According to DFT (r2SCAN), cubic PtIrMo6 [Pm-3] has a density of states within about 0.4 eV of the Fermi energy of 1.047 states/eV per atom.

At the r2SCAN+D3(BJ)-ATM+SOC level, a neutral Nb vacancy in ZrNbGa [P4/nmm] (24-atom cell) shows a density of states within about 0.4 eV of the Fermi energy of 0.769 states/eV per atom.

According to DFT (r2SCAN), monoclinic Ag2SbTe2Se [Cm] has a density of states within about 0.4 eV of the Fermi energy of 0.581 states/eV per atom.

At the HSE12 level, Cu3Au-type Pt3Mn shows a density of states within about 0.4 eV of the Fermi energy of 0.373 states/eV per atom and a largest local spin magnetic moment μ_spin of 4.375 μB. Experimentally, it has an ordered moment of 3.64 μB (Cu3Au type, for Mn, ordered state).

At the hybrid DFT (HSE06) level, orthorhombic Al5Ag2Sr [Immm] shows a density of states within about 0.4 eV of the Fermi energy of 0.256 states/eV per atom.

According to hybrid DFT (HSE06), the neutral point defect Ta_W in monoclinic WTaZr2C4 [P2/m] (32-site supercell) has a density of states within about 0.4 eV of the Fermi energy of 0.238 states/eV per atom.

At the DFT-LDA level, orthorhombic Al3W [Fmmm] shows a density of states within about 0.4 eV of the Fermi energy of 0.647 states/eV per atom.

At the DFT (PBEsol) level, hexagonal TiNi6SiGe3 [P-6m2] shows a density of states within about 0.4 eV of the Fermi energy of 0.590 states/eV per atom and a mixing energy relative to Ni6TiGe4 and Ni6TiSi4 in the P-6m2 structure of -17.94 meV atom⁻¹.

At the HSE12 level, tetragonal Co2PdIrSi2 [P4mm] (remark: doubtful: it relaxed to a cell whose proportions differ from the given one's by over 8%) shows a density of states within about 0.4 eV of the Fermi energy of 0.180 states/eV per atom, a degree of spin polarisation around E_F of 2.80 % and a largest local spin magnetic moment μ_spin of 1.765 μB.

According to r2SCAN+rVV10, the point defect Sb_Te (site 4 of 4) in hexagonal Mo2WNbTe8 [P-6m2] (1 out of 32) (remark: doubtful: the cells may differ in a second way, such as a distortion that only some of them made, so their differences needn't come from the stated change) has a density of states within about 0.4 eV of the Fermi energy of 0.379 states/eV per atom.

According to DFT (r2SCAN), hexagonal Zn2Ni3Ba [P6/mmm] has a density of states within about 0.4 eV of the Fermi energy of 0.483 states/eV per atom.

At the r2SCAN+SOC level, TaPd5Ag2 [Fmmm] shows a density of states within about 0.4 eV of the Fermi energy of 0.403 states/eV per atom.

At the DFT (r2SCAN) level, hexagonal Al5InCaBa4 [P-6m2] shows a density of states within about 0.4 eV of the Fermi energy of 0.554 states/eV per atom.

According to MS-B86bl, HfB12 [Fm-3m] has a density of states within about 0.4 eV of the Fermi energy of 0.095 states/eV per atom.

According to DFT (r2SCAN), triclinic Sn2Si6C2Ge5P [P1] (close dopant pair) has a density of states within about 0.4 eV of the Fermi energy of 0.145 states/eV per atom.

At the DFT (r2SCAN) level, Nb3Rh7 [P-1] shows a density of states within about 0.4 eV of the Fermi energy of 0.642 states/eV per atom.

According to hybrid DFT (HSE06), a neutral Au-on-Cu antisite (next to 1 Cu, 1 In and 6 Sn) in Au2Cu3InSn6 [Cm] (36-atom cell) has a density of states within about 0.4 eV of the Fermi energy of 0.294 states/eV per atom.

At the r2SCAN+rVV10 level, tetragonal Sn6Co4Y [I-42m] shows a density of states within about 0.4 eV of the Fermi energy of 0.542 states/eV per atom.

According to rVV10, monoclinic PbInTe [C2/m] has a density of states within about 0.4 eV of the Fermi energy of 0.311 states/eV per atom.

According to HISS, a neutral Ca vacancy in CaAu7 [Fm-3m] (32-atom cell) has a density of states within about 0.4 eV of the Fermi energy of 0.286 states/eV per atom.

According to mBEEF, Zr2AgIn [I4/mmm] has a density of states within about 0.4 eV of the Fermi energy of 0.918 states/eV per atom.

According to BEEF-vdW, tetragonal In3PtLa [I4mm] has a density of states within about 0.4 eV of the Fermi energy of 0.496 states/eV per atom.

According to DFT (r2SCAN), W substituting for Hf in HfCo2Ga [P63/mmc] (12.5% W) has a density of states within about 0.4 eV of the Fermi energy of 1.006 states/eV per atom.

At the r2SCAN+rVV10 level, RuCo2Pt2Al5 [Amm2] shows a density of states within about 0.4 eV of the Fermi energy of 0.338 states/eV per atom.

At the hybrid DFT (HSE06) level, monoclinic Mo3TaSe7Te [Cm] shows a density of states within about 0.4 eV of the Fermi energy of 0.268 states/eV per atom.

According to hybrid DFT (HSE06), N substituting for C (next to 4 Sn) in SnSi3C [Imm2] (1 in 10) has a density of states within about 0.4 eV of the Fermi energy of 0.111 states/eV per atom.

At the DFT-LDA level, orthorhombic Nb3HfC4 [Cmmm] shows a density of states within about 0.4 eV of the Fermi energy of 0.338 states/eV per atom.

According to DFT (PBEsol), the point defect Pb_V in monoclinic V2Ti3ZrC6 [C2/m] (1 out of 6) has a density of states within about 0.4 eV of the Fermi energy of 0.329 states/eV per atom.

According to hybrid DFT (HSE06), the point defect Ta_W in tetragonal WGe2 [I4/mmm] (1 out of 9) has a density of states within about 0.4 eV of the Fermi energy of 0.197 states/eV per atom.

According to DFT-LDA, a neutral Ge vacancy in Sn2GeSi [P63mc] (32-atom cell) has a density of states within about 0.4 eV of the Fermi energy of 0.280 states/eV per atom.

According to DFT (r2SCAN), the point defect Sn_Si in hexagonal ZnCaSi [P63/mmc] (25% Sn doping) has a density of states within about 0.4 eV of the Fermi energy of 0.265 states/eV per atom.

At the DFT-LDA level, Al substituting for Fe in Sc2FePt [Fm-3m] (1 in 8) shows a density of states within about 0.4 eV of the Fermi energy of 0.583 states/eV per atom and a largest local spin magnetic moment μ_spin of 0.000 μB.